Computed values

crystal & symmetry & theory & remark & top optical phonon [cm-1] \\
\hline
AgAlSnTe$_4$ & I$\bar{4}$, no. 82 & r²SCAN+rVV10 & without LO-TO splitting & 315 \\